Simulation summary

When a sheet of Hf2 Se8 Ta1 Zr1 (Pm) (1L) is calculated with vdW-DF2, the theoretical band gap Eg is 0.0 eV.
When the Al2 Ni1 Ti1 (110) surface (P4/mmm) (film thickness 8.0 Å) is calculated with DFT (LDA) (remark: doubtful: it includes the strain energy of another functional's geometry), the surface energy γ is 2.0 J m⁻².
When the neutral point defect Pt(Ag) in Ag1 Mn1 Pt2 (P4/mmm) (supercell of 32 atoms) is calculated with hybrid DFT (HSE06), the near-Fermi-level density of states (DOS, window half-width ≈ 0.4 eV) is 0.331 states/eV per atom, the M_tot per cell is 0.000 μB and the maximum site-projected spin moment is 4.345 μB.
When Ga1 Ge1 La1 Zn2 (Imm2) is calculated with WC (remark: doubtful: it includes the strain energy of another functional's geometry), the formation energy from the elements is -0.5 eV/atom.
We ran DFT (PBEsol) on Al2 N1 P1 Ti6 (C2/m) and found that its near-Fermi-level density of states (DOS, window half-width ≈ 0.4 eV) is 0.689 states/eV per atom, its Voigt–Reuss–Hill shear modulus is 77.84 GPa, its VRH-averaged elastic modulus E is 195.8 GPa, its highest zone-center phonon frequency of the computed cell is 611.9 cm-1, its excess enthalpy over a mechanical mixture of Cmcm Ti3AlN and Cmcm Ti3AlP is 19.46 meV per atom and its ν_VRH is 0.258.
When the (100) surface of KAuCl2 (C2/m) (4.1 Å film) is calculated with GAM, the electron affinity is 2.4 eV.
When the point defect Ta(Nb) in Al1 Co4 Nb1 (F-43m) (substituted fraction x = 1/4) is calculated with hybrid DFT (HSE06), the near-Fermi-level density of states (DOS, window half-width ≈ 0.4 eV) is 0.249 states/eV per atom, the spin polarisation near the Fermi level is -33.83 %, the M_tot per cell is 24.39 μB and the maximum site-projected spin moment is 1.970 μB.
When a sheet of Sn4PtS10 (C2/m) (2 layers) is calculated with rev-vdW-DF2, the direction-averaged hole mass mh (harmonic mean) is 1.222 m₀.
When the Cl2 Fr1 K1 (11-20) surface (R-3m) (film thickness 4.7 Å) is calculated with DFT (PBEsol), the surface energy γ is 0.2 J m⁻².
When Ta10BiSb (C2/m) is calculated with DFT (PBEsol) (remark: doubtful: a label or description may not fit the structure that was computed), the excess enthalpy over a mechanical mixture of Cmmm Ta5Bi and Cmmm Ta5Sb is 2.076 meV per atom.
When the (100) surface of Zr3Cr2N5 (C2/m) (8.8 Å film) is calculated with DFT (PBEsol), the surface energy γ is 2.2 J m⁻².
We ran WC on the (10-10) surface of Ca2Pd6Ge3 (P-62m) (6.3 Å film) (remark: doubtful: it includes the strain energy of another functional's geometry) and found that its surface energy γ is 1.2 J m⁻².
When Pd1 Pt4 Rh1 Ta6 (I4/mmm) is calculated with LAK, the near-Fermi-level density of states (DOS, window half-width ≈ 0.4 eV) is 0.554 states/eV per atom.
When the B4 Cr1 Ta1 (11-20) surface (P6/mmm) (film thickness 6.1 Å) is calculated with DFT (r2SCAN) (remark: doubtful), the vacuum work function is 5.1 eV.
We ran r²SCAN+SOC on Hf4CuP (P4/mcc) (remark: doubtful: it includes the strain energy of another functional's geometry) and found that its formation energy from the elements is -0.6 eV/atom.
When the point defect Ru(Rh) in Mn1 P1 Rh1 (P31m) (substituted fraction x = 1/9) is calculated with DFT (r2SCAN), the substitution energy is 0.3 eV.